DFT results

## gaseous Au(N2), name: (dinitrogen)gold
CCSD(T)//ωB97X-D3(BJ) results
remark: not checked against measurements
first vertical ionization energy: 9.04 eV
adiabatic ionization energy (rearranged cation): 8.11 eV
vertical electron affinity EA_v: 2.28 eV
adiabatic electron affinity Eea: 2.31 eV
negative-ion vertical detachment energy: 2.32 eV